Computed values

We ran r2SCAN on Sc2MgPt2 (P4/mbm) and found that its bare Drude plasma energy is 4.34 eV, its lowest unscreened intraband plasma energy over electric-field directions is 3.55 eV, its lowest plasmon energy is 11.51 eV, its localised surface plasmon Q factor (−ε1/ε2) for 633 nm light is 0.66, its solar absorptivity of the opaque material is 38 % and its fraction of daylight transmitted by a 10-nm-thick film is 36 %.

When AlPdRuMn (F-43m) is calculated with r2SCAN, the bare Drude plasma energy is 3.59 eV, the lowest plasmon energy is 17.80 eV, the solar absorptivity of the opaque material is 45 %, the fraction of daylight transmitted by a 10-nm-thick film is 23 % and the mean imaginary dielectric constant ε₂ due to interband transitions at wavelengths of 800 to 2500 nm is 34.

We ran r2SCAN on Ga7Rh12Ca5 (R-3m) and found that its bare Drude plasma energy is 3.18 eV, its lowest unscreened intraband plasma energy over electric-field directions is 2.77 eV, its lowest plasmon energy is 11.56 eV, its localised surface plasmon Q factor (−ε1/ε2) for 633 nm light is 0.52, its solar absorptivity of the opaque material is 35 % and its fraction of daylight transmitted by a 10-nm-thick film is 27 %.

We ran r2SCAN on AlAg6Mg12 (R-3) and found that its bare Drude plasma energy is 5.81 eV, its lowest unscreened intraband plasma energy over electric-field directions is 5.68 eV, its lowest plasmon energy is 10.06 eV, its localised surface plasmon Q factor (−ε1/ε2) for 633 nm light is 1.7, its solar absorptivity of the opaque material is 16 % and its fraction of daylight transmitted by a 10-nm-thick film is 22 %.